Calculated properties

At the HSE06 hybrid DFT level, Cu2GaInS4 [I-42m] (pressurized to 1.5 GPa) shows a ΔV/V0 of -2.614 %.